DFT results

| Compound | Space group | Functional | Mean on site force constant (Ta) [N/m] | Mean on site force constant (Ni) [N/m] | Mean on site force constant (B) [N/m] |
|---|---|---|---|---|---|
| NiTaB2 | Pnma | DFT (r2SCAN) | 279 | 238 | 238 |